Simulation summary

HSE06 predicts that SrS4O13 [C2/c, no. 15] has a calculated least direct gap of 6.81 eV.
HSE06 predicts that Rb2NaScF6 [Fm-3m] has a calculated least direct gap of 9.53 eV.